Computed values

Ni3Ge in contact with Si(111)
functional: r²SCAN with HSE06 band edges
Schottky barrier height for electrons: 0.598 eV
Schottky barrier height for holes: 0.521 eV